Q: What does r2SCAN+rVV10 on rescaled PBEsol geometries give for the B step (close-packed, with a triangular microfacet) on the (111) surface of CoSi2 (fluorite structure, unreconstructed, terrace ending in a whole Si-Co-Si layer, one layer high, from the vicinal (110) surface with terraces 4.3 Å wide, lowest-energy edge termination in PBEsol at midway chemical potentials, whose least coordinated atom is Co with 6 neighbours, stoichiometric) (remark: this method missed its lab check)?
A: The step energy per repeat unit along the edge is 748 meV and the step energy per unit length is 199.4 meV/Å.

Q: What does RPBE on rescaled PBEsol geometries give for the step running along the [010] direction on the (100) facet of cubic Al [Fm-3m, #225] (one atomic layer in height, derived from (701) without reconstruction, steps separated by terraces of width 14.1 Å) (remark: the same calculation in r2SCAN+rVV10 missed its lab check; not converged with the slab's thickness or the k-mesh)?
A: The step energy per repeat unit along the edge is 205 meV and the step energy per unit length is 50.6 meV/Å.

Q: What does r2SCAN+rVV10 on rescaled PBEsol geometries give for the step running along the [1-11] direction on the (110) facet of cubic Ta [Im-3m, #229] (one atomic layer in height, derived from (4 3 -1) without reconstruction, steps separated by terraces of width 9.4 Å) (remark: this method missed its lab check; run without spin, though a magnetic state lies lower)?
A: The step energy per repeat unit along the edge is 551 meV and the step energy per unit length is 192.6 meV/Å.

Task: estimate the GGA-PBEsol result for the close-packed step edges (alternating A/B) on the (0001) face of hexagonal Ru [P63/mmc, #194] (vicinal (0 1 -1 12), 14.0 Å terraces, step height 1 ML, no reconstruction, avg. of 2 alternating steps) (remark: the same calculation in r2SCAN+rVV10 missed its lab check; not converged with the slab's thickness or the k-mesh).
Answer: step energy per repeat unit along the edge 615 meV and step energy per unit length 229.0 meV/Å

Task: estimate the RPBE on rescaled PBEsol geometries result for the step running along the [1-10] direction on the (110) facet of WSi2 (C11b structure, unreconstructed, one layer high, from the vicinal (1 1 -1) surface with terraces 7.8 Å wide, lowest-energy edge termination in PBEsol at midway chemical potentials, whose least coordinated atom is Si with 5 neighbours, with 1 more Si atom per period than the crystal and its terraces would have) (remark: the same calculation in r2SCAN+rVV10 missed its lab check; not converged with the slab's thickness or the k-mesh; the unreconstructed terrace may be unstable against steps).
Answer: step-edge formation energy per repeat (Δμ at the centre of the window between the elemental limits) -120 meV, step formation energy β per unit length (chemical potentials halfway between the elemental limits) -26.1 meV/Å, formation energy per step period at the chemical potential of elemental tungsten 112 meV and formation energy per step period at the chemical potential of elemental silicon -351 meV

Task: estimate the LDA on rescaled PBEsol geometries result for the B step (close-packed, with a triangular microfacet) on the N-ended (111) surface of TiN [Fm-3m] (unreconstructed, one layer high, from the vicinal (332) surface with terraces 13.8 Å wide, second lowest-energy edge termination in PBEsol at midway chemical potentials, whose least coordinated atom is N with 2 neighbours, with 0.33 more N atoms per period than the crystal and its terraces would have) (remark: the same calculation in r2SCAN+rVV10 missed its lab check; may include a rearrangement that the flat terrace's cell can't make; the unreconstructed terrace may be unstable against steps).
Answer: step-edge formation energy per repeat (Δμ at the centre of the window between the elemental limits) 2350 meV, step formation energy β per unit length (chemical potentials halfway between the elemental limits) 794.9 meV/Å, formation energy per step period at the chemical potential of elemental titanium 3076 meV and formation energy per step period at the chemical potential of elemental nitrogen 1624 meV

Q: What does r2SCAN+rVV10 on rescaled PBEsol geometries give for the step running along the [1-11] direction on the (110) facet of cubic AlNi [Pm-3m, #221] (one atomic layer in height, derived from (6 5 -1) without reconstruction, steps separated by terraces of width 12.9 Å) (remark: this method missed its lab check)?
A: The step energy per repeat unit along the edge is 745 meV and the step energy per unit length is 150.5 meV/Å.

Task: estimate the r2SCAN+rVV10 on rescaled PBEsol geometries result for the step running along the [3-31] direction on the (110) facet of MoSi2 (C11b structure, unreconstructed, one layer high, from the vicinal (4 3 -3) surface with terraces 7.9 Å wide) (remark: this method missed its lab check).
Answer: step energy per repeat unit along the edge 1085 meV and step energy per unit length 138.6 meV/Å

Task: estimate the RPBE on rescaled PBEsol geometries result for the step along [010] on the (100) surface of Ir [Fm-3m] (unreconstructed, one layer high, from the vicinal (701) surface with terraces 13.4 Å wide) (remark: the same calculation in r2SCAN+rVV10 missed its lab check).
Answer: step energy per repeat unit along the edge 404 meV and step energy per unit length 104.0 meV/Å

Task: estimate the LDA on rescaled PBEsol geometries result for the close-packed ledge of type A, with a fourfold microfacet, on (111)-oriented surfaces of NiSi2 (fluorite structure, unreconstructed, full Si-Ni-Si trilayer termination, single-layer step on vicinal (223), terrace width 15.4 Å, second most stable edge in PBEsol at midpoint chemical potentials, lowest-coordinated edge atom 5-fold Si, 1 excess Si per period relative to bulk and terraces) (remark: the same calculation in r2SCAN+rVV10 missed its lab check).
Answer: step-edge formation energy per repeat (Δμ at the centre of the window between the elemental limits) 970 meV, step formation energy β per unit length (chemical potentials halfway between the elemental limits) 255.7 meV/Å, formation energy per step period at the chemical potential of elemental nickel 1315 meV and formation energy per step period at the chemical potential of elemental silicon 624 meV

Q: What does GGA-PBEsol give for the ledge along [010] on the (100) surface terminated by the Al layer of cubic AlRu [Pm-3m, #221] (unreconstructed, one layer high, from the vicinal (201) surface with terraces 6.0 Å wide, second lowest-energy edge termination in PBEsol at midway chemical potentials, whose least coordinated atom is Al with 8 neighbours, with 0.5 fewer Al atoms per period than the crystal and its terraces would have) (remark: the same calculation in r2SCAN+rVV10 missed its lab check)?
A: The step-edge formation energy per repeat (Δμ at the centre of the window between the elemental limits) is 1179 meV, the step formation energy β per unit length (chemical potentials halfway between the elemental limits) is 396.1 meV/Å, the formation energy per step period at the chemical potential of elemental ruthenium is 872 meV and the formation energy per step period at the chemical potential of elemental aluminum is 1486 meV.

Task: estimate the RPBE on rescaled PBEsol geometries result for the close-packed B-type step (triangular microfacet) on the (111) surface of cubic Pt [Fm-3m, #225] (one atomic layer in height, derived from (775) without reconstruction, steps separated by terraces of width 15.2 Å) (remark: the same calculation in r2SCAN+rVV10 missed its lab check).
Answer: step energy per repeat unit along the edge 153 meV and step energy per unit length 54.2 meV/Å

Task: estimate the GGA-PBEsol result for the step running along the [011] direction on the (100) facet of cubic Cu [Fm-3m, #225] (one atomic layer in height, derived from (5 -1 1) without reconstruction, steps separated by terraces of width 6.3 Å) (remark: the same calculation in r2SCAN+rVV10 missed its lab check).
Answer: step energy per repeat unit along the edge 173 meV and step energy per unit length 68.5 meV/Å

Q: What does r2SCAN+rVV10 on rescaled PBEsol geometries give for the close-packed B-type step (triangular microfacet) on the (111) surface of cubic Rh [Fm-3m, #225] (one atomic layer in height, derived from (553) without reconstruction, steps separated by terraces of width 10.0 Å) (remark: this method missed its lab check; run without spin, though a magnetic state lies lower)?
A: The step energy per repeat unit along the edge is 512 meV and the step energy per unit length is 190.9 meV/Å.

Q: What does r2SCAN+rVV10 on rescaled PBEsol geometries give for the open [11-2] step on the (111) surface of ScAl3 (L12 structure, unreconstructed, one layer high, from the vicinal (243) surface with terraces 8.6 Å wide, second lowest-energy edge termination in PBEsol at midway chemical potentials, whose least coordinated atom is Al with 6 neighbours, with 0.33 fewer Sc atoms per period than the crystal and its terraces would have) (remark: this method missed its lab check)?
A: The step-edge formation energy per repeat (Δμ at the centre of the window between the elemental limits) is 1618 meV, the step formation energy β per unit length (chemical potentials halfway between the elemental limits) is 161.9 meV/Å, the formation energy per step period at the chemical potential of elemental aluminum is 1292 meV and the formation energy per step period at the chemical potential of elemental scandium is 1943 meV.

Task: estimate the LDA on rescaled PBEsol geometries result for the ledge along [0-11] characteristic of vicinal planes tilted towards (100) from the (211) face of cubic Mo [Im-3m, #229] (one atomic layer in height, derived from (833) without reconstruction, steps separated by terraces of width 9.9 Å) (remark: the same calculation in r2SCAN+rVV10 missed its lab check; depends on the convention for the terraces' area, here their perpendicular projection).
Answer: step energy per repeat unit along the edge 475 meV and step energy per unit length 107.9 meV/Å

Task: estimate the r2SCAN+rVV10 on rescaled PBEsol geometries result for the step running along the [1-10] direction on the (110) facet of cubic W [Im-3m, #229] (one atomic layer in height, derived from (5 5 -2) without reconstruction, steps separated by terraces of width 7.9 Å) (remark: this method missed its lab check).
Answer: step energy per repeat unit along the edge 1097 meV and step energy per unit length 244.9 meV/Å